Task: estimate the r2SCAN ΔSCF on r2SCAN+rVV10 geometries result for a surface Ir atom (bonded to 9 Ir, and to Si of the adsorbate; 0.1 Å above the adsorbate-free surface's top heavy atom) beside reacted SiH2(NHtBu)2 (split into C8H20N2Si (on Ir) and 2 × H (on Ir)) on uncovered (111) face of iridium (areal coverage of 0.63 per square nanometer) (remark: its lab check passed, but had no case like this; other products may be lower).
Answer: EB(Ir 4f7/2) (EF = 0, calibrated to one experimental line) 60.43 eV, ΔBE(Ir 4f7/2) vs. the substrate peak -0.38 eV, Ir 4f7/2 core-level shift excluding final-state screening, relative to the same line of the substrate -0.54 eV and core-hole screening contribution to the Ir 4f7/2 BE shift relative to the substrate signal 0.16 eV